Simulation summary

Within r2SCAN meta-GGA, an O atom (bonded to 1 In, 1 Ga and 1 Zn; 3.02 Å from the defect) at an O vacancy holding one H (charge +1; as H on metal; the missing O was bonded to 2 In and 2 Zn; nearest metals In at 2.0 Å, Zn at 2.2 Å, Zn at 2.2 Å, In at 2.6 Å and Zn at 3.2 Å) in amorphous InGaZnO4 (remark: such values missed their lab check; a learned potential made the glass) is found to have a ¹⁷O quadrupolar coupling constant C_Q of 3.33 MHz and a quadrupolar asymmetry of 0.50.